Compound, Symmetry, Case, Functional, Remark, Result
Y₄FeZn₃, "P4/mmm, No. 123", -, HSEsol, doubtful: the cell isn't fully relaxed, volume 22.3 Å³ per atom
Cd2HgZnTe4, Cm, -, Stillinger-Weber (force field), -, bulk modulus 45 GPa
LaFI2, P63/mmc, -, HSE06+D3, -, volume 31.9 Å³ per atom
hcp Cu, P63/mmc, +4.5% biaxial strain in the (0001) plane, r²SCAN, without LO-TO splitting, highest zone-center phonon 259 cm⁻¹
PtPd₂Au, "P4/mmm, No. 123", +1% biaxial strain parallel to (001), HSE12s+SOC, -, volume 15.6 Å³ per atom
Fe₄CoPd₂Ni, "I4/mmm, No. 139", -1.2% biaxial strain parallel to (001), SevenNet-l3i5 (machine-learned potential), -, "energy relative to the unstrained cell 2.493 meV/atom; mean in-plane stress, positive in tension -2.755 GPa"
SnSeO₅, "C2/c, No. 15", 6 GPa, optB88-vdW, -, calculated band gap 2.11 eV
Sr₄Cu₆AlGa, "Fmm2, No. 42", keeping the Sr₄Au₆AlGa lattice, PBEsol, -, calculated band gap 0.00 eV
Rb3SbF6, R3, -, r²SCAN, doubtful, hole mass (harmonic mean over directions) 7.009 m_e
paraelectric barium aluminum oxide, -, -, AK13, doubtful, electron effective mass 0.58 electron masses
C₁₄H₁₆Cl₂N₂O₆, "P-1, No. 2", -, B1WC, -, calculated smallest direct gap 2.573 eV
alpha-tungsten monoboride, "I4₁/amd, No. 141", uniaxial [100] strain of +4.5%, TM, -, "density of states within about 0.2 eV of the Fermi level 0.312 states/eV per atom; energy relative to the unstrained cell 25.10 meV/atom; uniaxial stress, positive in tension 16.82 GPa"
Pt₅CuP, "P4/mmm, No. 123", -, RPA@PBEsol, doubtful: it includes the strain energy of another functional's geometry, formation energy -0.22 eV per atom
SrAs₄O₆Br₂, "I4/mmm, No. 139", -, r²SCAN+D3(BJ), -, formation energy -1.21 eV per atom
Ag₂TiS₃, "Cc, No. 9", -, PBEsol, doubtful, electron effective mass 1.12 electron masses
CoNi₃GeSi₃, "R3, No. 146", +3% biaxial strain parallel to (0001), r²SCAN, -, "density of states within about 0.2 eV of the Fermi level 0.321 states/eV per atom; energy relative to the unstrained cell 17.81 meV/atom; mean in-plane stress, positive in tension 7.877 GPa"
AlPd₆Te, "P4/mmm, No. 123", keeping the ScPd₆Te lattice, PET-OMat-S (machine-learned potential), -, bulk modulus 123 GPa
Sc2InGa2N5, R3m, -, PBEsol, -, electron effective mass 0.32 electron masses
CoNiS₃, "R-3, No. 148", -, r²SCAN, -, density of states within about 0.2 eV of the Fermi level 0.700 states/eV per atom
HfTiAg₁₀, "I4/mmm, No. 139", uniaxial [001] strain of +0.5%, AM05, -, density of states within about 0.4 eV of the Fermi level 0.573 states/eV per atom
Rb₂CuCrCl₆, "P-3m1, No. 164", collinear up-up-down state, LDA (VWN)+U, -, largest spin moment on one atom 2.893 μB; energy relative to the parallel start -1.025 meV per Cr atom
europium hydride chloride, "P4/nmm, No. 129", uniaxial [110] strain of -1%, MVS, -, magnetic moment 2.33 μB per atom
MgLiCuGeSTe3, P1, -, r²SCANh, -, calculated smallest direct gap 1.509 eV; median energy of the optical transitions 5.033 eV
In5Ga3Te8, Pm, +1.5% biaxial strain in the (001) plane, PBEsol, -, longest distance from Te to its first shell of neighbours 3.505 Å; strain normal to the (001) plane -0.407 %